Computed values

## perovskite BaTiO3 with 4 Pb for Ba in 8 formula units, one quasi-random cell, stress-free, space group P42mc
r2SCAN+rVV10 results
remark: not checked against measurements
effective coordination number (ECN) of lead: 8.6
maximum displacement d_max of Pb from its ideal site: 0.44 Å
mean Ti–X distance (X = bonded atom): 1.934 Å
shortest Ti bond length: 1.794 Å
effective coordination number (ECN) of titanium: 5
maximum displacement d_max of Ti from its ideal site: 0.25 Å